formula	space group	theory	volume [Å³ per atom]
GeHfN2	R-3m	r2SCAN+rVV10	13